* transition state of the gas-phase ligand exchange Ta((CH3)3CN)(N(CH3)2)3 + SiH(CH3)3 → TaH((CH3)3CN)(N(CH3)2)2 + Si(CH3)3(N(CH3)2), on the singlet potential energy surface: ωB97X-D3(BJ) interatomic distance R(Ta-N) of the cleaving bond 2.13 Å, bond order (Mayer) of the Ta–N bond undergoing cleavage 0.66, interatomic distance R(Si-H) of the cleaving bond 1.60 Å, bond order (Mayer) of the Si–H bond undergoing cleavage 0.55, length of the developing tantalum–hydrogen bond 1.96 Å, Ta–H Mayer bond order (forming bond) 0.35